Relaxed structures from a DFT study of an ordered monolayer of the alkyne C8H6 (R-C≡CH → RCC* + ½ H2, R = phenyl) on bare Ni(111)

They can include metastable forms, forms that only their symmetry keeps from distorting, and reference structures, such as a clean host or a free molecule. Many lattices were held, and may come from another functional. Learned potentials proposed many of the starting structures, and made any amorphous part.

A slab (16 C, 10 H and 32 Ni atoms, net moment 16.6 μB), relaxed in rev-vdW-DF2 with the first 16 atoms held:
58
Lattice="-9.8011 0 0 0 -4.244 0 0 0 30" pbc="T T F"
Ni -7.351 -2.829 1
Ni -4.901 -2.829 1
Ni -2.45 -2.829 1
Ni 0 -2.829 1
Ni -8.576 -0.707 1
Ni -6.126 -0.707 1
Ni -3.675 -0.707 1
Ni -1.225 -0.707 1
Ni -8.576 -3.537 3.001
Ni -6.126 -3.537 3.001
Ni -3.675 -3.537 3.001
Ni -1.225 -3.537 3.001
Ni -7.351 -1.415 3.001
Ni -4.901 -1.415 3.001
Ni -2.45 -1.415 3.001
Ni 0 -1.415 3.001
Ni -8.577 -2.121 4.997
Ni -6.14 -2.113 5.025
Ni -3.676 -2.121 4.998
Ni -1.239 -2.113 5.025
Ni -4.903 -0.002 5.011
Ni -0.002 -0.002 5.011
Ni -7.33 -4.238 5.061
Ni -2.429 -4.238 5.062
Ni -4.99 -2.884 7.008
Ni -0.089 -2.884 7.007
Ni -8.549 -0.64 7.033
Ni -3.648 -0.64 7.035
Ni -7.364 -2.834 7.127
Ni -2.463 -2.833 7.129
Ni -6.084 -0.745 7.159
Ni -1.183 -0.744 7.159
C -8.639 -2.123 8.19
C -3.739 -2.124 8.192
C -9.755 -1.436 8.616
C -4.854 -1.435 8.617
H -6.91 -4.109 9.603
H -2.009 -4.112 9.605
C -5.249 -1.195 10.01
C -0.348 -1.197 10.009
C -6.33 -0.374 10.381
C -1.427 -0.376 10.383
H -8.562 -2.465 10.726
H -3.664 -2.462 10.73
C -9.4 -1.831 11.023
C -4.503 -1.829 11.025
C -6.649 -0.203 11.726
C -1.744 -0.204 11.728
H -7.489 -3.809 12.006
H -2.582 -3.809 12.01
C -9.72 -1.654 12.364
C -4.825 -1.653 12.365
C -5.905 -0.841 12.722
C -0.997 -0.841 12.722
H -9.127 -2.157 13.133
H -4.235 -2.157 13.136
H -6.166 -0.701 13.774
H -1.254 -0.699 13.775

A slab (16 C, 10 H and 32 Ni atoms, net moment 17.3 μB), relaxed in rev-vdW-DF2 with the first 16 atoms held:
58
Lattice="-9.8011 0 0 0 -4.244 0 0 0 30" pbc="T T F"
Ni -7.351 -2.829 1
Ni -4.901 -2.829 1
Ni -2.45 -2.829 1
Ni 0 -2.829 1
Ni -8.576 -0.707 1
Ni -6.126 -0.707 1
Ni -3.675 -0.707 1
Ni -1.225 -0.707 1
Ni -8.576 -3.537 3.001
Ni -6.126 -3.537 3.001
Ni -3.675 -3.537 3.001
Ni -1.225 -3.537 3.001
Ni -7.351 -1.415 3.001
Ni -4.901 -1.415 3.001
Ni -2.45 -1.415 3.001
Ni 0 -1.415 3.001
Ni -0.018 -4.241 5.002
Ni -8.585 -2.13 5
Ni -6.122 -2.107 5.019
Ni -3.67 -2.11 5.031
Ni -1.209 -2.131 5.011
Ni -7.346 -0.001 5.004
Ni -2.468 -0.018 5.031
Ni -4.893 -0.007 5.082
Ni -2.374 -2.877 7.001
Ni -7.344 -2.734 7.012
Ni -4.938 -2.749 7.028
Ni -8.695 -0.785 6.998
Ni -1.249 -0.779 6.998
Ni -9.792 -2.904 7.142
Ni -6.16 -0.644 7.159
Ni -3.662 -0.743 7.482
C -7.49 -4.184 8.182
C -3.63 -3.327 8.29
C -8.702 -3.697 8.619
C -4.031 -2.138 8.82
H -1.078 -2.338 9.629
C -9.194 -3.645 9.999
H -6.146 -3.099 10.175
C -4.431 -1.785 10.19
C -0.53 -2.913 10.384
H -2.802 -0.398 10.501
H -7.612 -0.708 10.686
C -5.547 -2.408 10.774
C -3.662 -0.895 10.958
C -8.487 -0.124 10.984
C -0.944 -2.907 11.714
H -1.823 -2.326 11.999
C -5.872 -2.156 12.106
C -3.981 -0.666 12.295
C -8.904 -0.113 12.31
H -6.742 -2.652 12.544
C -0.236 -3.626 12.681
H -3.37 -4.218 12.881
C -5.086 -1.293 12.875
H -8.35 -0.691 13.054
H -0.568 -3.617 13.722
H -5.342 -1.1 13.92

A slab (16 C, 10 H and 32 Ni atoms, net moment 17.3 μB), relaxed in rev-vdW-DF2 with the first 16 atoms held:
58
Lattice="-7.3508 4.244 0 -2.4503 -4.244 0 0 0 30" pbc="T T F"
Ni -2.45 -2.829 1
Ni -6.126 -0.707 1
Ni -3.675 -0.707 1
Ni -1.225 -0.707 1
Ni -7.351 1.415 1
Ni -4.901 1.415 1
Ni -2.45 1.415 1
Ni -6.126 3.537 1
Ni -4.901 -1.415 3.001
Ni -2.45 -1.415 3.001
Ni -8.576 0.707 3.001
Ni -6.126 0.707 3.001
Ni -3.675 0.707 3.001
Ni -1.225 0.707 3.001
Ni -7.351 2.829 3.001
Ni -4.901 2.829 3.001
Ni -3.654 -2.116 5.041
Ni -1.235 -2.135 5.034
Ni -7.329 0.007 5.041
Ni -4.911 -0.013 5.034
Ni -2.456 0.002 5.002
Ni -0.002 0.001 5.007
Ni -6.131 2.125 5.002
Ni -3.677 2.123 5.007
Ni -4.841 -2.801 7.019
Ni -8.517 -0.679 7.018
Ni -1.3 -0.718 7.033
Ni -4.976 1.402 7.032
Ni -3.666 -0.743 7.098
Ni -7.342 1.38 7.1
Ni -2.458 -2.913 7.153
Ni -6.133 -0.792 7.154
C -3.668 0.693 8.194
C -7.342 2.817 8.195
C -3.693 2.002 8.616
C -7.368 4.126 8.617
H -2.775 -1.781 9.582
H -6.458 0.337 9.58
C -2.463 -3.884 10.003
C -6.139 -1.764 10.003
C -2.623 -2.533 10.364
C -6.304 -0.414 10.363
H -3.386 0.479 10.738
H -7.066 2.601 10.737
C -3.509 1.525 11.025
C -7.186 3.648 11.025
C -2.602 -2.161 11.706
C -6.284 -0.04 11.704
H -2.727 -1.112 11.979
H -6.413 1.009 11.977
C -3.491 1.904 12.362
C -7.167 4.026 12.362
C -2.422 -3.117 12.708
C -6.101 -0.995 12.707
H -3.351 1.147 13.139
H -7.029 3.268 13.138
H -2.407 -2.814 13.758
H -6.088 -0.691 13.757

A slab (32 Ni atoms, net moment 20 μB), relaxed in rev-vdW-DF2 with the first 16 atoms held:
32
Lattice="-9.8011 0 0 0 -4.244 0 0 0 30" pbc="T T F"
Ni -7.351 -2.829 1
Ni -4.901 -2.829 1
Ni -2.45 -2.829 1
Ni 0 -2.829 1
Ni -8.576 -0.707 1
Ni -6.126 -0.707 1
Ni -3.675 -0.707 1
Ni -1.225 -0.707 1
Ni -8.576 -3.537 3.001
Ni -6.126 -3.537 3.001
Ni -3.675 -3.537 3.001
Ni -1.225 -3.537 3.001
Ni -7.351 -1.415 3.001
Ni -4.901 -1.415 3.001
Ni -2.45 -1.415 3.001
Ni 0 -1.415 3.001
Ni -8.576 -2.124 5.021
Ni -6.125 -2.124 5.021
Ni -3.675 -2.124 5.021
Ni -1.225 -2.125 5.021
Ni -7.351 -0.002 5.021
Ni -4.9 -0.002 5.022
Ni -2.451 -0.002 5.021
Ni 0 -0.002 5.02
Ni -7.35 -2.831 7.024
Ni -4.901 -2.831 7.025
Ni -2.451 -2.832 7.025
Ni 0 -2.833 7.025
Ni -8.576 -0.71 7.024
Ni -6.126 -0.709 7.024
Ni -3.676 -0.709 7.027
Ni -1.226 -0.71 7.024

A slab (16 C, 10 H and 40 Ni atoms, net moment 22.2 μB), relaxed in rev-vdW-DF2 with the first 20 atoms held:
66
Lattice="-12.2514 0 0 0 -4.244 0 0 0 30" pbc="T T F"
Ni -9.801 -2.829 1
Ni -7.351 -2.829 1
Ni -4.901 -2.829 1
Ni -2.45 -2.829 1
Ni 0 -2.829 1
Ni -11.026 -0.707 1
Ni -8.576 -0.707 1
Ni -6.126 -0.707 1
Ni -3.675 -0.707 1
Ni -1.225 -0.707 1
Ni -11.026 -3.537 3.001
Ni -8.576 -3.537 3.001
Ni -6.126 -3.537 3.001
Ni -3.675 -3.537 3.001
Ni -1.225 -3.537 3.001
Ni -9.801 -1.415 3.001
Ni -7.351 -1.415 3.001
Ni -4.901 -1.415 3.001
Ni -2.45 -1.415 3.001
Ni 0 -1.415 3.001
Ni -12.248 -4.234 5.004
Ni -7.361 -4.236 5.021
Ni -4.904 -4.226 5.027
Ni -2.458 -4.232 5.012
Ni -11.028 -2.103 5.026
Ni -8.585 -2.11 5.009
Ni -6.125 -2.112 5.003
Ni -1.234 -2.114 5.022
Ni -9.794 -0.001 5.049
Ni -3.669 -2.123 5.05
Ni -7.436 -2.863 7.038
Ni -12.227 -2.75 7.032
Ni -9.808 -2.826 7.003
Ni -3.682 -0.704 7.006
Ni -1.308 -0.74 7.041
Ni -6.103 -0.629 7.032
Ni -2.44 -2.859 7.126
Ni -4.863 -2.811 7.126
Ni -10.988 -0.688 7.126
Ni -8.566 -0.738 7.123
C -12.25 -4.236 8.224
C -6.127 -2.116 8.222
C -1.174 -3.64 8.589
C -7.302 -1.521 8.591
H -3.744 -3.686 9.538
H -9.883 -1.464 9.513
C -1.678 -3.147 9.875
C -7.795 -1.038 9.884
C -3.038 -3.206 10.224
C -9.161 -1.038 10.219
H -11.964 -2.493 10.498
H -5.807 -0.502 10.545
C -0.77 -2.542 10.771
C -6.869 -0.5 10.803
C -3.484 -2.656 11.426
C -9.594 -0.493 11.427
H -4.548 -2.698 11.675
H -10.662 -0.483 11.662
C -7.308 -4.203 12.008
C -1.223 -1.992 11.966
C -8.672 -4.187 12.321
C -2.583 -2.038 12.296
H -0.514 -1.509 12.644
H -6.583 -3.778 12.708
H -2.936 -1.588 13.226
H -9.013 -3.742 13.259

A slab (40 Ni atoms, net moment 25.2 μB), relaxed in rev-vdW-DF2 with the first 20 atoms held:
40
Lattice="-12.2514 0 0 0 -4.244 0 0 0 30" pbc="T T F"
Ni -9.801 -2.829 1
Ni -7.351 -2.829 1
Ni -4.901 -2.829 1
Ni -2.45 -2.829 1
Ni 0 -2.829 1
Ni -11.026 -0.707 1
Ni -8.576 -0.707 1
Ni -6.126 -0.707 1
Ni -3.675 -0.707 1
Ni -1.225 -0.707 1
Ni -11.026 -3.537 3.001
Ni -8.576 -3.537 3.001
Ni -6.126 -3.537 3.001
Ni -3.675 -3.537 3.001
Ni -1.225 -3.537 3.001
Ni -9.801 -1.415 3.001
Ni -7.351 -1.415 3.001
Ni -4.901 -1.415 3.001
Ni -2.45 -1.415 3.001
Ni 0 -1.415 3.001
Ni -9.802 -4.238 5.024
Ni -7.352 -4.239 5.024
Ni -4.901 -4.239 5.024
Ni -2.45 -4.239 5.022
Ni 0 -4.239 5.023
Ni -11.026 -2.117 5.024
Ni -8.577 -2.117 5.025
Ni -6.127 -2.117 5.024
Ni -3.676 -2.117 5.024
Ni -1.225 -2.117 5.026
Ni -9.804 -2.819 7.032
Ni -7.354 -2.821 7.032
Ni -4.901 -2.821 7.031
Ni -2.45 -2.819 7.031
Ni 0 -2.82 7.031
Ni -11.028 -0.698 7.031
Ni -8.578 -0.697 7.032
Ni -6.129 -0.698 7.031
Ni -3.676 -0.697 7.031
Ni -1.224 -0.697 7.031

A slab (16 C, 10 H and 40 Ni atoms, net moment 22.7 μB), relaxed in rev-vdW-DF2 with the first 20 atoms held:
66
Lattice="1.2251 10.61 0 -4.9006 0 0 0 0 30" pbc="T T F"
Ni -2.45 1.415 1
Ni 0 1.415 1
Ni -3.675 3.537 1
Ni -1.225 3.537 1
Ni -2.45 5.659 1
Ni 0 5.659 1
Ni -3.675 7.781 1
Ni -1.225 7.781 1
Ni -2.45 9.903 1
Ni 0 9.903 1
Ni -3.675 0.707 3.001
Ni -1.225 0.707 3.001
Ni -2.45 2.829 3.001
Ni 0 2.829 3.001
Ni -3.675 4.951 3.001
Ni -1.225 4.951 3.001
Ni -2.45 7.073 3.001
Ni 0 7.073 3.001
Ni -3.675 9.195 3.001
Ni -1.225 9.195 3.001
Ni -0.011 0.001 5.023
Ni -3.674 2.124 5.003
Ni -1.224 2.123 4.991
Ni 0.015 4.23 5.007
Ni -3.65 6.367 5.04
Ni -1.214 6.362 5.009
Ni -0.001 8.478 5.025
Ni -1.235 10.595 5.01
Ni -2.456 4.249 5.063
Ni -2.478 8.49 5.062
Ni -2.375 1.43 7
Ni -1.187 3.529 6.988
Ni 0.12 5.541 7.017
Ni -1.285 7.863 7.027
Ni -0.017 9.9 7.01
Ni -0.032 1.446 7.051
Ni -2.499 9.879 7.119
Ni -3.625 3.466 7.169
Ni -2.39 5.633 7.17
Ni -3.754 7.745 7.195
C -3.65 0.697 8.233
C -1.065 6.368 8.191
C -3.543 2.006 8.617
C -0.163 7.303 8.651
H -3.285 9.184 9.562
H 0.38 4.317 9.74
C -3.22 2.597 9.923
C 0.033 7.781 10.022
C 0.978 8.771 10.35
H -1.834 0.997 10.392
C -3.778 3.809 10.364
C -2.28 1.934 10.741
H -1.511 6.476 10.803
C -0.773 7.246 11.051
C -3.4 4.35 11.593
C -3.799 9.229 11.659
H -3.847 5.29 11.927
H -3.058 10 11.891
C -1.898 2.487 11.96
C -2.455 3.697 12.39
C -0.642 7.703 12.359
H -1.151 1.976 12.574
C 0.292 8.699 12.668
H -1.283 7.289 13.142
H -2.149 4.131 13.345
H 0.388 9.059 13.696

A slab (16 C, 10 H and 40 Ni atoms, net moment 22.3 μB), relaxed in rev-vdW-DF2 with the first 20 atoms held:
66
Lattice="-7.3508 -4.244 0 1.2251 -6.366 0 0 0 30" pbc="T T F"
Ni -6.126 -9.195 1
Ni -4.901 -7.073 1
Ni -2.45 -7.073 1
Ni -6.126 -4.951 1
Ni -3.675 -4.951 1
Ni -1.225 -4.951 1
Ni -4.901 -2.829 1
Ni -2.45 -2.829 1
Ni 0 -2.829 1
Ni -1.225 -0.707 1
Ni -6.126 -7.781 3.001
Ni -3.675 -7.781 3.001
Ni -4.901 -5.659 3.001
Ni -2.45 -5.659 3.001
Ni 0 -5.659 3.001
Ni -6.126 -3.537 3.001
Ni -3.675 -3.537 3.001
Ni -1.225 -3.537 3.001
Ni -2.45 -1.415 3.001
Ni 0 -1.415 3.001
Ni -4.903 -8.501 5.012
Ni -6.131 -6.372 5.012
Ni -3.673 -6.377 5.007
Ni -1.228 -6.368 5.017
Ni 1.216 -6.366 4.998
Ni -4.9 -4.245 5.01
Ni -2.444 -4.245 5
Ni -1.228 -2.138 5.038
Ni -2.435 -8.475 5.059
Ni 0.011 -4.23 5.053
Ni -3.676 -9.167 6.998
Ni -4.903 -7.113 6.989
Ni -0.086 -7.114 7.026
Ni -6.071 -4.98 7.025
Ni -3.751 -4.986 7.007
Ni -1.143 -4.951 7.039
Ni -6.102 -9.168 7.115
Ni -2.478 -7.032 7.138
Ni -2.487 -2.834 7.146
Ni 0.016 -2.782 7.148
C 1.198 -6.363 8.204
C -2.459 -4.304 8.212
C -2.582 -5.615 8.609
C 0.085 -1.307 8.599
H -3.034 -8.199 9.431
H -6.043 -7.846 9.474
C -2.68 -6.135 9.977
C 0.097 -1.873 9.952
C -2.924 -7.491 10.262
C -6.581 -7.312 10.264
H 0.108 -6.628 10.742
H -2.312 -4.183 10.841
C -0.581 -1.185 10.981
C -2.523 -5.235 11.054
C -3.024 -7.936 11.577
C -6.585 -7.808 11.566
H -6.051 -8.735 11.79
H -4.44 -2.628 11.775
C -0.581 -1.686 12.28
C -2.627 -5.684 12.368
C -2.884 -7.034 12.635
C 0.092 -2.876 12.578
H -1.115 -1.143 13.063
H -2.504 -4.974 13.19
H 0.093 -3.264 13.599
H -2.97 -7.381 13.667

A slab (40 Ni atoms, net moment 25.6 μB), relaxed in rev-vdW-DF2 with the first 20 atoms held:
40
Lattice="-7.3508 -4.244 0 1.2251 -6.366 0 0 0 30" pbc="T T F"
Ni -6.126 -9.195 1
Ni -4.901 -7.073 1
Ni -2.45 -7.073 1
Ni -6.126 -4.951 1
Ni -3.675 -4.951 1
Ni -1.225 -4.951 1
Ni -4.901 -2.829 1
Ni -2.45 -2.829 1
Ni 0 -2.829 1
Ni -1.225 -0.707 1
Ni -6.126 -7.781 3.001
Ni -3.675 -7.781 3.001
Ni -4.901 -5.659 3.001
Ni -2.45 -5.659 3.001
Ni 0 -5.659 3.001
Ni -6.126 -3.537 3.001
Ni -3.675 -3.537 3.001
Ni -1.225 -3.537 3.001
Ni -2.45 -1.415 3.001
Ni 0 -1.415 3.001
Ni -4.901 -8.491 5.02
Ni -6.127 -6.368 5.021
Ni -3.676 -6.369 5.021
Ni -1.224 -6.368 5.022
Ni -4.901 -4.247 5.021
Ni -2.45 -4.247 5.021
Ni 0.001 -4.247 5.021
Ni -3.676 -2.125 5.021
Ni -1.227 -2.124 5.022
Ni 0 -0.003 5.023
Ni -6.125 -9.2 7.028
Ni -4.902 -7.079 7.027
Ni -2.45 -7.079 7.027
Ni -6.126 -4.956 7.028
Ni -3.676 -4.958 7.026
Ni -1.225 -4.956 7.027
Ni -4.903 -2.836 7.027
Ni -2.451 -2.835 7.028
Ni -0.001 -2.834 7.027
Ni -1.225 -0.711 7.029

A slab (40 Ni atoms, net moment 25.3 μB), relaxed in rev-vdW-DF2 with the first 20 atoms held:
40
Lattice="1.2251 10.61 0 -4.9006 0 0 0 0 30" pbc="T T F"
Ni -2.45 1.415 1
Ni 0 1.415 1
Ni -3.675 3.537 1
Ni -1.225 3.537 1
Ni -2.45 5.659 1
Ni 0 5.659 1
Ni -3.675 7.781 1
Ni -1.225 7.781 1
Ni -2.45 9.903 1
Ni 0 9.903 1
Ni -3.675 0.707 3.001
Ni -1.225 0.707 3.001
Ni -2.45 2.829 3.001
Ni 0 2.829 3.001
Ni -3.675 4.951 3.001
Ni -1.225 4.951 3.001
Ni -2.45 7.073 3.001
Ni 0 7.073 3.001
Ni -3.675 9.195 3.001
Ni -1.225 9.195 3.001
Ni -3.678 2.118 5.02
Ni -1.228 2.118 5.02
Ni -2.453 4.24 5.02
Ni -0.003 4.24 5.02
Ni -3.677 6.362 5.02
Ni -1.227 6.362 5.02
Ni -2.452 8.484 5.02
Ni -0.001 8.484 5.02
Ni -1.227 10.606 5.02
Ni 1.223 10.606 5.02
Ni -2.454 1.404 7.022
Ni -0.003 1.404 7.023
Ni -3.679 3.527 7.023
Ni -1.229 3.526 7.023
Ni -2.453 5.649 7.023
Ni -0.003 5.649 7.023
Ni -3.676 7.771 7.023
Ni -1.226 7.771 7.023
Ni -2.453 9.893 7.023
Ni -0.002 9.892 7.023

A slab (8 C, 5 H and 24 Ni atoms, net moment 14.2 μB), relaxed in rev-vdW-DF2 with the first 12 atoms held:
37
Lattice="-1.2251 6.366 0 -4.9006 0 0 0 0 30" pbc="T T F"
Ni -4.901 1.415 1
Ni -2.45 1.415 1
Ni -3.675 3.537 1
Ni -1.225 3.537 1
Ni -4.901 5.659 1
Ni -2.45 5.659 1
Ni -3.675 0.707 3.001
Ni -1.225 0.707 3.001
Ni -4.901 2.829 3.001
Ni -2.45 2.829 3.001
Ni -3.675 4.951 3.001
Ni -1.225 4.951 3.001
Ni -3.674 2.133 5.014
Ni -1.225 2.121 5.005
Ni -4.888 4.243 5.037
Ni -2.445 4.246 5.005
Ni -3.686 6.357 5.036
Ni -1.223 6.359 5.018
Ni -4.885 1.418 6.984
Ni -2.468 1.401 6.997
Ni -1.163 3.468 7.042
Ni -3.654 3.509 7.125
Ni -4.937 5.649 7.121
Ni -2.478 5.741 7.069
C -2.425 4.212 8.267
C -1.373 5.012 8.588
H -4.345 1.145 9.414
C -5.487 5.376 9.766
C -3.922 0.35 10.039
H -5.225 3.32 10.386
C -4.97 4.362 10.599
C -3.056 0.664 11.086
H -2.785 1.709 11.263
C -4.111 4.684 11.646
C -3.749 6.016 11.885
H -3.704 3.889 12.276
H -3.052 6.258 12.69

A slab (8 C, 5 H and 24 Ni atoms, net moment 13.7 μB), relaxed in rev-vdW-DF2 with the first 12 atoms held:
37
Lattice="-7.3508 0 0 0 -4.244 0 0 0 30" pbc="T T F"
Ni -4.901 -2.829 1
Ni -2.45 -2.829 1
Ni 0 -2.829 1
Ni -6.126 -0.707 1
Ni -3.675 -0.707 1
Ni -1.225 -0.707 1
Ni -6.126 -3.537 3.001
Ni -3.675 -3.537 3.001
Ni -1.225 -3.537 3.001
Ni -4.901 -1.415 3.001
Ni -2.45 -1.415 3.001
Ni 0 -1.415 3.001
Ni -4.898 -4.229 5.036
Ni -6.126 -2.119 5.007
Ni -3.688 -2.124 5.028
Ni -1.233 -2.116 5.015
Ni -2.438 -0.008 5.026
Ni -0.008 0 5.022
Ni -2.481 -2.854 7.003
Ni -0.087 -2.873 7.035
Ni -3.641 -0.702 7.012
Ni -6.095 -0.639 7.039
Ni -4.867 -2.813 7.148
Ni -1.231 -0.741 7.122
C -6.132 -2.116 8.248
C -7.337 -1.569 8.574
H -2.515 -2.086 9.475
C -0.622 -1.085 9.801
C -1.954 -1.406 10.125
H -6.211 -4.227 10.407
C -7.238 -0.251 10.672
C -2.542 -0.894 11.281
H -3.577 -1.155 11.516
C -0.481 -3.99 11.825
C -1.81 -0.062 12.132
H -7.265 -3.324 12.479
H -2.274 -3.894 13.031

A slab (24 Ni atoms, net moment 14.5 μB), relaxed in rev-vdW-DF2 with the first 12 atoms held:
24
Lattice="-7.3508 0 0 0 -4.244 0 0 0 30" pbc="T T F"
Ni -4.901 -2.829 1
Ni -2.45 -2.829 1
Ni 0 -2.829 1
Ni -6.126 -0.707 1
Ni -3.675 -0.707 1
Ni -1.225 -0.707 1
Ni -6.126 -3.537 3.001
Ni -3.675 -3.537 3.001
Ni -1.225 -3.537 3.001
Ni -4.901 -1.415 3.001
Ni -2.45 -1.415 3.001
Ni 0 -1.415 3.001
Ni -4.9 -4.24 5.023
Ni -2.452 -4.24 5.023
Ni 0 -4.24 5.021
Ni -6.126 -2.118 5.022
Ni -3.676 -2.117 5.024
Ni -1.226 -2.118 5.023
Ni -4.902 -2.818 7.029
Ni -2.453 -2.821 7.031
Ni -0.001 -2.821 7.028
Ni -6.126 -0.698 7.029
Ni -3.677 -0.697 7.03
Ni -1.227 -0.698 7.028

A slab (8 C, 5 H and 24 Ni atoms, net moment 13.4 μB), relaxed in rev-vdW-DF2 with the first 12 atoms held:
37
Lattice="-7.3508 0 0 0 -4.244 0 0 0 30" pbc="T T F"
Ni -4.901 -2.829 1
Ni -2.45 -2.829 1
Ni 0 -2.829 1
Ni -6.126 -0.707 1
Ni -3.675 -0.707 1
Ni -1.225 -0.707 1
Ni -6.126 -3.537 3.001
Ni -3.675 -3.537 3.001
Ni -1.225 -3.537 3.001
Ni -4.901 -1.415 3.001
Ni -2.45 -1.415 3.001
Ni 0 -1.415 3.001
Ni -0.005 -4.22 5.023
Ni -6.124 -2.122 5.011
Ni -3.671 -2.122 5.025
Ni -1.211 -2.117 5.032
Ni -4.897 -0.006 5.013
Ni -2.466 -0.004 5.038
Ni -2.395 -2.826 7.016
Ni -6.197 -0.668 7.024
Ni -1.236 -0.67 7.008
Ni -4.866 -2.895 7.051
Ni -7.317 -2.781 7.145
Ni -3.623 -0.71 7.136
C -4.897 -1.405 8.217
C -6.067 -1.99 8.627
H -0.977 -3.326 9.439
C -6.566 -2.194 9.991
C -0.406 -2.89 10.268
H -4.914 -1.099 10.855
C -5.833 -1.651 11.068
C -0.858 -3.033 11.577
H -1.782 -3.583 11.771
C -6.289 -1.794 12.375
C -0.127 -2.484 12.634
H -5.72 -1.352 13.196
H -0.484 -2.594 13.661
